[DD-PBE0 on HSE06 geometries] 4H-CSi, substitutional chlorine impurity at the carbon site paired with a fluorine interstitial defect (Cl_{C}–Fᵢ), 4H polytype, charge +1, spin 1/2, on the hexagonal site of C, about C1 symmetry, nucleus: C with 4 Si at 1.86 to 1.90 Å, 4.38 Å from the atom with the most spin: isotropic ¹³C hyperfine coupling a = 30.8 MHz, axial ¹³C hyperfine coupling b (A∥ = a + 2b) = 0.94 MHz, net spin on the atom (in its Voronoi cell) = 0.013 electrons
[PBEsol on HSE06 geometries] cubic diamond (C), substitutional gold (AuC), charge +2, spin 1/2, about C3v symmetry, nucleus: C with 3 C at 1.50 Å and 1 Au at 1.89 Å, with the most spin: isotropic ¹³C hyperfine coupling a = 38.9 MHz, axial ¹³C hyperfine coupling b (A∥ = a + 2b) = 44.3 MHz, net spin on the atom (in its Voronoi cell) = 0.349 electrons